amorphous Ga-Zn-O with Ga:Zn = 5:1, Ga atom (neighbours O at 1.82, 1.85, 1.87 and 1.87 Å; nearest metal Ga at 3.02 Å; 4.5 Å from the defect) at an O vacancy holding one H (charge 0; as H on metal; the missing O was bonded to 2 Ga and 1 Zn; nearest metals Ga at 1.8 Å, Zn at 2.0 Å, Ga at 2.2 Å, Ga at 2.6 Å and Ga at 2.8 Å) | HSE06 on r2SCAN geometries (remark: not checked against measurements; a learned potential made the glass; this method's Ga and In couplings were 30 to 70% too small in two measured radicals; the isotropic part lacks core polarization; this form is never the stable one in HSE06) | isotropic ⁶⁹Ga hyperfine coupling 71.6 MHz | principal ⁶⁹Ga hyperfine value (smallest in size) 69.3 MHz | principal ⁶⁹Ga hyperfine value (middle in size) 69.4 MHz | principal ⁶⁹Ga hyperfine value (largest in size) 76.2 MHz
amorphous Ga-Zn-O with Ga:Zn = 1:1, Ga atom (neighbours O at 1.84, 1.84, 1.86 and 1.89 Å; nearest metal Ga at 3.04 Å; 4.73 Å from the defect) at an O vacancy (charge +1; the missing O was bonded to 2 Ga and 1 Zn; nearest metals Ga at 1.9 Å, Ga at 1.9 Å, Ga at 3.5 Å, Ga at 3.6 Å and Zn at 3.6 Å) | HSE06 on r2SCAN geometries (remark: not checked against measurements; a learned potential made the glass; the structure isn't a minimum in HSE06; this method's Ga and In couplings were 30 to 70% too small in two measured radicals; the isotropic part lacks core polarization; this form is never the stable one in HSE06) | isotropic ⁶⁹Ga hyperfine coupling 48.5 MHz | principal ⁶⁹Ga hyperfine value (smallest in size) 45.1 MHz | principal ⁶⁹Ga hyperfine value (middle in size) 45.2 MHz | principal ⁶⁹Ga hyperfine value (largest in size) 55.3 MHz
In-Ga-Zn oxide (amorphous, 5:1:6 metal atomic ratio), Ga atom (neighbours O at 1.81, 1.83 and 1.87 Å; nearest metal In at 3.02 Å; 1.81 Å from the defect) with the most spin in its sphere at an O vacancy (charge +1; the missing O was bonded to 2 In, 1 Ga and 1 Zn; nearest metals Ga at 1.8 Å, In at 2.0 Å, Zn at 2.4 Å, In at 2.7 Å and In at 3.6 Å) | HSE06 on r2SCAN geometries (remark: not checked against measurements; a learned potential made the glass; this method's Ga and In couplings were 30 to 70% too small in two measured radicals; the isotropic part lacks core polarization; this form is never the stable one in HSE06) | isotropic ⁶⁹Ga hyperfine coupling 1148 MHz | principal ⁶⁹Ga hyperfine value (smallest in size) 1081 MHz | principal ⁶⁹Ga hyperfine value (middle in size) 1084 MHz | principal ⁶⁹Ga hyperfine value (largest in size) 1279 MHz
amorphous Ga-Zn-O with Ga:Zn = 1:5, Ga atom (neighbours O at 1.82, 1.82 and 1.83 Å; nearest metal Ga at 2.90 Å; 1.79 Å from the defect) at an O vacancy (charge +1; the missing O was bonded to 2 Ga and 1 Zn; nearest metals Ga at 1.8 Å, Ga at 2.0 Å, Zn at 2.6 Å, Zn at 3.0 Å and Zn at 3.4 Å) | LAK on r2SCAN geometries (remark: not checked against measurements; a learned potential made the glass; the isotropic part lacks core polarization; this form is never the stable one in HSE06) | isotropic ⁶⁹Ga hyperfine coupling 534 MHz | principal ⁶⁹Ga hyperfine value (smallest in size) 483 MHz | principal ⁶⁹Ga hyperfine value (middle in size) 486 MHz | principal ⁶⁹Ga hyperfine value (largest in size) 631 MHz
In-Ga-Zn oxide (amorphous, 1:1:2 metal atomic ratio), Ga atom (neighbours O at 1.84, 1.85, 1.85 and 1.89 Å; nearest metal Ga at 3.14 Å; 2.69 Å from the defect) at interstitial H (charge 0; as H on metal; nearest metals Zn at 1.7 Å, Zn at 2.3 Å, In at 2.7 Å, Ga at 2.7 Å and Zn at 3.0 Å) | LAK on r2SCAN geometries (remark: a learned potential made the glass; the isotropic part lacks core polarization; this form is never the stable one in HSE06) | isotropic ⁶⁹Ga hyperfine coupling -28.7 MHz | principal ⁶⁹Ga hyperfine value (smallest in size) -27.9 MHz | principal ⁶⁹Ga hyperfine value (middle in size) -28.9 MHz | principal ⁶⁹Ga hyperfine value (largest in size) -29.2 MHz
glassy Ga₂O₃, Ga atom (neighbours O at 1.82, 1.85, 1.88 and 1.88 Å; nearest metal Ga at 2.90 Å; 3.18 Å from the defect) at an O vacancy holding one H (charge 0; as H on metal; the missing O was bonded to 3 Ga; nearest metals Ga at 1.8 Å, Ga at 1.8 Å, Ga at 2.5 Å, Ga at 3.1 Å and Ga at 3.4 Å) | HSE06 on r2SCAN geometries (remark: not checked against measurements; a learned potential made the glass; this method's Ga and In couplings were 30 to 70% too small in two measured radicals; the isotropic part lacks core polarization; this form is never the stable one in HSE06) | isotropic ⁶⁹Ga hyperfine coupling 84.0 MHz | principal ⁶⁹Ga hyperfine value (smallest in size) 80.0 MHz | principal ⁶⁹Ga hyperfine value (middle in size) 81.0 MHz | principal ⁶⁹Ga hyperfine value (largest in size) 92.0 MHz
amorphous In-Ga-Zn oxide (In:Ga:Zn = 3:1:1), Ga atom (neighbours O at 1.83, 1.84 and 1.88 Å; nearest metal Ga at 3.16 Å; 1.89 Å from the defect) with the most spin in its sphere at an O vacancy (charge +1; the missing O was bonded to 2 In, 1 Ga and 1 Zn; nearest metals Ga at 1.9 Å, In at 2.4 Å, In at 2.5 Å, Zn at 2.5 Å and In at 3.6 Å) | HSE06 on r2SCAN geometries (remark: not checked against measurements; a learned potential made the glass; it may ionize in a larger cell; this method's Ga and In couplings were 30 to 70% too small in two measured radicals; the isotropic part lacks core polarization; this form is never the stable one in HSE06) | isotropic ⁶⁹Ga hyperfine coupling 1562 MHz | principal ⁶⁹Ga hyperfine value (smallest in size) 1511 MHz | principal ⁶⁹Ga hyperfine value (middle in size) 1514 MHz | principal ⁶⁹Ga hyperfine value (largest in size) 1661 MHz
In-Ga-Zn oxide (amorphous, 1:3:2 metal atomic ratio), Ga atom (neighbours O at 1.85, 1.86, 1.86 and 1.91 Å; nearest metal In at 3.12 Å; 4.57 Å from the defect) at an O vacancy (charge +1; the missing O was bonded to 2 In and 2 Zn; nearest metals In at 2.0 Å, Zn at 2.1 Å, Zn at 2.3 Å, In at 2.8 Å and Zn at 3.2 Å) | HSE06 on r2SCAN geometries (remark: not checked against measurements; a learned potential made the glass; this method's Ga and In couplings were 30 to 70% too small in two measured radicals; the isotropic part lacks core polarization; this form is never the stable one in HSE06) | isotropic ⁶⁹Ga hyperfine coupling 132 MHz | principal ⁶⁹Ga hyperfine value (smallest in size) 126 MHz | principal ⁶⁹Ga hyperfine value (middle in size) 127 MHz | principal ⁶⁹Ga hyperfine value (largest in size) 142 MHz
amorphous In-Ga-O with In:Ga = 1:5, Ga atom (neighbours O at 1.80, 1.84 and 1.91 Å; nearest metal Ga at 2.77 Å; 1.78 Å from the defect) with the most spin in its sphere at an O vacancy (charge +1; the missing O was bonded to 3 Ga; nearest metals Ga at 1.7 Å, Ga at 1.8 Å, Ga at 2.3 Å, Ga at 2.7 Å and Ga at 3.4 Å) | HSE06 on r2SCAN geometries (remark: not checked against measurements; a learned potential made the glass; the structure isn't a minimum in HSE06; this method's Ga and In couplings were 30 to 70% too small in two measured radicals; the isotropic part lacks core polarization; this form is never the stable one in HSE06) | isotropic ⁶⁹Ga hyperfine coupling 1391 MHz | principal ⁶⁹Ga hyperfine value (smallest in size) 1333 MHz | principal ⁶⁹Ga hyperfine value (middle in size) 1336 MHz | principal ⁶⁹Ga hyperfine value (largest in size) 1503 MHz
InGaZnO₄ in a low-density amorphous state at 5.53 g/cm³, Ga atom (neighbours O at 1.81, 1.85, 1.85 and 1.93 Å; nearest metal Zn at 2.88 Å; 6.28 Å from the defect) at an O vacancy holding one H (charge 0; as H on metal; the missing O was bonded to 1 In, 1 Ga and 1 Zn; nearest metals Zn at 1.8 Å, In at 2.4 Å, Ga at 2.8 Å, In at 3.2 Å and Zn at 3.4 Å) | HSE06 on r2SCAN geometries (remark: not checked against measurements; a learned potential made the glass; it may ionize in a larger cell; this method's Ga and In couplings were 30 to 70% too small in two measured radicals; the isotropic part lacks core polarization; this form is never the stable one in HSE06) | isotropic ⁶⁹Ga hyperfine coupling 57.5 MHz | principal ⁶⁹Ga hyperfine value (smallest in size) 55.8 MHz | principal ⁶⁹Ga hyperfine value (middle in size) 56.2 MHz | principal ⁶⁹Ga hyperfine value (largest in size) 60.6 MHz
amorphous In-Ga-O with In:Ga = 1:2, Ga atom (neighbours O at 1.82, 1.87, 1.90 and 1.90 Å; nearest metal Ga at 2.99 Å; 5.39 Å from the defect) at an O vacancy holding one H (charge 0; as H on metal; the missing O was bonded to 1 In and 3 Ga; nearest metals Ga at 2.1 Å, In at 2.1 Å, Ga at 2.3 Å, Ga at 2.4 Å and Ga at 3.3 Å) | HSE06 on r2SCAN geometries (remark: not checked against measurements; a learned potential made the glass; this method's Ga and In couplings were 30 to 70% too small in two measured radicals; the isotropic part lacks core polarization; this form is never the stable one in HSE06) | isotropic ⁶⁹Ga hyperfine coupling 73.5 MHz | principal ⁶⁹Ga hyperfine value (smallest in size) 70.1 MHz | principal ⁶⁹Ga hyperfine value (middle in size) 70.3 MHz | principal ⁶⁹Ga hyperfine value (largest in size) 80.1 MHz
amorphous In-Ga-Zn oxide (In:Ga:Zn = 1:4:1), Ga atom (neighbours O at 1.82, 1.84 and 1.85 Å; nearest metal Zn at 3.04 Å; 1.84 Å from the defect) with the most spin in its sphere at an O vacancy (charge +1; the missing O was bonded to 3 Ga; nearest metals Ga at 1.8 Å, Ga at 2.0 Å, Ga at 2.2 Å, Zn at 2.9 Å and Ga at 2.9 Å) | HSE06 on r2SCAN geometries (remark: not checked against measurements; a learned potential made the glass; it may ionize in a larger cell; this method's Ga and In couplings were 30 to 70% too small in two measured radicals; the isotropic part lacks core polarization; this form is never the stable one in HSE06) | isotropic ⁶⁹Ga hyperfine coupling 2035 MHz | principal ⁶⁹Ga hyperfine value (smallest in size) 1971 MHz | principal ⁶⁹Ga hyperfine value (middle in size) 1972 MHz | principal ⁶⁹Ga hyperfine value (largest in size) 2161 MHz
amorphous In-Ga-Zn oxide (In:Ga:Zn = 1:3:6), Ga atom (neighbours O at 1.84, 1.85 and 1.93 Å; nearest metal Zn at 2.97 Å; 1.85 Å from the defect) with the most spin in its sphere at an O vacancy (charge +1; the missing O was bonded to 2 Ga and 2 Zn; nearest metals Ga at 1.9 Å, Zn at 2.4 Å, Zn at 2.4 Å, Ga at 2.7 Å and Ga at 3.5 Å) | LAK on r2SCAN geometries (remark: not checked against measurements; a learned potential made the glass; the isotropic part lacks core polarization; this form is never the stable one in HSE06) | isotropic ⁶⁹Ga hyperfine coupling 2627 MHz | principal ⁶⁹Ga hyperfine value (smallest in size) 2550 MHz | principal ⁶⁹Ga hyperfine value (middle in size) 2551 MHz | principal ⁶⁹Ga hyperfine value (largest in size) 2782 MHz
amorphous Ga-Zn-O with Ga:Zn = 2:1, Ga atom (neighbours O at 1.86, 1.87, 1.87 and 1.89 Å; H at 1.95 Å; nearest metal Ga at 2.72 Å; 1.95 Å from the defect) at an O vacancy holding two H (charge +1; as two H on metals; the missing O was bonded to 2 Ga and 2 Zn; nearest metals Ga at 2.2 Å, Zn at 2.4 Å, Ga at 2.4 Å, Zn at 2.6 Å and Ga at 3.6 Å) | HSE06 on r2SCAN geometries (remark: a learned potential made the glass; this method's Ga and In couplings were 30 to 70% too small in two measured radicals; the isotropic part lacks core polarization; this form is never the stable one in HSE06) | isotropic ⁶⁹Ga hyperfine coupling -188 MHz | principal ⁶⁹Ga hyperfine value (smallest in size) -174 MHz | principal ⁶⁹Ga hyperfine value (middle in size) -191 MHz | principal ⁶⁹Ga hyperfine value (largest in size) -197 MHz
amorphous In-Ga-O with In:Ga = 2:1, metal with the most spin at an O vacancy (charge +1) | DFT-r2SCAN (remark: not checked against measurements; a learned potential made the glass; this method's Ga and In couplings were 30 to 70% too small in two measured radicals; the isotropic part lacks core polarization; such forms are almost never the stable ones; most sites may ionize in a larger cell) | isotropic ⁶⁹Ga hyperfine coupling (mean over 6 sites where that is Ga) 1733 MHz | isotropic ⁶⁹Ga hyperfine coupling (lowest of 6 sites where that is Ga) 1161 MHz | isotropic ⁶⁹Ga hyperfine coupling (highest of 6 sites where that is Ga) 2562 MHz | scatter (1σ) of the isotropic ⁶⁹Ga hyperfine coupling (over 6 sites where that is Ga) 546 MHz
In-Ga-Zn oxide (amorphous, 1:2:1 metal atomic ratio), Ga atom (neighbours O at 1.82, 1.89, 1.90 and 1.92 Å; nearest metal Zn at 3.03 Å; 4.65 Å from the defect) at an O vacancy (charge +1; the missing O was bonded to 2 Ga and 1 Zn; nearest metals Ga at 1.6 Å, Zn at 2.6 Å, Ga at 2.7 Å, Ga at 2.9 Å and Ga at 3.1 Å) | DFT-r2SCAN (remark: not checked against measurements; a learned potential made the glass; this method's Ga and In couplings were 30 to 70% too small in two measured radicals; the isotropic part lacks core polarization; this form is never the stable one in HSE06) | isotropic ⁶⁹Ga hyperfine coupling 105 MHz | principal ⁶⁹Ga hyperfine value (smallest in size) 101 MHz | principal ⁶⁹Ga hyperfine value (middle in size) 102 MHz | principal ⁶⁹Ga hyperfine value (largest in size) 112 MHz